{"compound": "Ni2CoS6", "space_group": "P21/c", "method": "r2SCAN meta-GGA", "shear modulus G [GPa]": 70, "elastic modulus [GPa]": 171}
{"compound": "tetragonal Al2CuPN4", "space_group": "No. 121", "method": "r2SCAN, from the elastic constants", "polycrystalline P-wave velocity V_P [km/s]": 9.42, "polycrystalline transverse sound velocity [km/s]": 5.29, "Debye characteristic temperature from elastic data [K]": 806}
{"compound": "monoclinic Ti2CdSe4", "space_group": "No. 12", "method": "r2SCAN meta-GGA", "shear modulus G [GPa]": 27, "elastic modulus [GPa]": 71}
{"compound": "cubic Mn20Nb3C6(111) surface", "space_group": "No. 225", "method": "r2SCAN meta-GGA", "work function Φ [eV]": 3.98}
{"compound": "orthorhombic AlGaV5Ti", "space_group": "No. 65", "method": "r2SCAN meta-GGA", "shear modulus G [GPa]": 67, "elastic modulus [GPa]": 170}
{"compound": "ReN2", "space_group": "P4/mbm", "method": "r2SCAN meta-GGA", "net magnetic moment μ [Bohr magnetons per atom]": 0.00}
{"compound": "monoclinic HfLi2O3", "space_group": "No. 15", "method": "r2SCAN meta-GGA", "K_0 [GPa]": 114}
{"compound": "GaGeBi2", "space_group": "P3m1", "method": "r2SCAN+rVV10", "average volume per atom [Å^3/atom]": 30.4}
{"compound": "triclinic Sc2Sr2B4O11", "space_group": "No. 2", "method": "r2SCAN meta-GGA", "ΔE_f [eV atom⁻¹]": -3.11}
{"compound": "hexagonal Mn2BN", "space_group": "No. 194", "method": "r2SCAN meta-GGA", "largest local moment [μB]": 2.62, "magnetization [T]": 0.00, "absolute DOS spin polarization at E_F [%]": 0.00, "energetic preference for ferromagnetism over the lowest-lying alternative ordering [meV per magnetic atom]": -113}
{"compound": "tetragonal Hf2GeO6", "space_group": "No. 88", "method": "r2SCAN meta-GGA", "average volume per atom [Å^3/atom]": 10.7}
{"compound": "Hf2CuSi3", "space_group": "Imma", "method": "r2SCAN meta-GGA", "net magnetic moment μ [Bohr magnetons per atom]": 0.00}
{"compound": "Sc2O3", "space_group": "R-3c", "system": "(01-12) surface", "method": "r2SCAN meta-GGA", "E_surf [J/m^2]": 1.35}
{"compound": "orthorhombic RuTeS", "space_group": "No. 31", "method": "r2SCAN+rVV10", "theoretical direct band gap [eV]": 1.05}
{"compound": "ScGe2As4", "space_group": "P-3m1", "method": "r2SCAN+rVV10", "ΔE_f [eV atom⁻¹]": -0.32}
{"compound": "hexagonal TaHf2C2N", "space_group": "No. 194", "method": "r2SCAN meta-GGA", "shear modulus G [GPa]": 209, "elastic modulus [GPa]": 503}